First-principles data

We ran r2SCAN+rVV10 on the (100) surface of CoPS (P21/c) (10.7 Å film) and found that its γ_surf is 1.0 J/m².

We ran PBEsol on Cu substituting for Rh (site 4 of 4) in Ru3Rh4Co7 (P3m1) (8.33% Cu) and found that its electronic DOS in a window of about ±0.4 eV centered on the Fermi energy is 1.145 states/eV per atom, its spin polarization ratio near the Fermi energy is -11.75 %, its net magnetic moment of the simulation cell (spin only) is 33.24 Bohr magnetons and its largest local magnetic moment (spin contribution) is 1.751 Bohr magnetons.

When a neutral Ga vacancy defect (4-fold site) in CaAg2Ga2 (P4/nmm) (30-site supercell) is calculated with SOGGA, the electronic DOS in a window of about ±0.4 eV centered on the Fermi energy is 0.467 states/eV per atom.

We ran MS-B86bl on La6Ge2AsTe3 (P-1) and found that its electronic DOS in a window of about ±0.4 eV centered on the Fermi energy is 0.274 states/eV per atom.

We ran r2SCAN+rVV10 on Zr incorporated on the Ti sublattice (8-fold site) in Ti4WRu3 (P4/mmm) (1 of 16 replaced) and found that its ΔE_sub is 0.6 eV.

When P incorporated on the Mg sublattice (site 1 of 2) in beta-MgMoO4 (C2/m) (25% P doping) is calculated with r²SCAN, the calculated HOMO-LUMO gap is 0.545 eV.

When Sn incorporated on the As sublattice in Sc5As4S (I4/m) (1 of 16 replaced) is calculated with r²SCAN, the lattice constant a is 8.611 Å, the lattice parameter c is 5.452 Å, the ⟨d_NN⟩ (dopant site, 6-fold coordination) is 2.809 Å and the per-atom volume change ΔV/V_0 is 1.264 %.

We ran LDA on the (110) NiAlS2 surface (I-42d) (3.7-Å-thick slab) and found that its calculated band gap is 0.0 eV.

We ran r2SCAN+rVV10+SOC on the (001) BaIr4Ge6 surface (I-42m) (9.0-Å-thick slab) and found that its E_vac − E_F is 4.2 eV.

We ran r2SCAN+rVV10 on the (0001) surface of Ni3AuSb8 (R-3) (10.9 Å film) and found that its electronic DOS in a window of about ±0.2 eV centered on the Fermi energy is 0.561 states/eV per atom.

When the (100) Mn2Fe surface (C2/m) (4.3-Å-thick slab) is calculated with HISS, the calculated band gap is 0.0 eV.

When W2N3 (P63/mmc) is calculated with rVV10, the electronic DOS in a window of about ±0.4 eV centered on the Fermi energy is 0.404 states/eV per atom.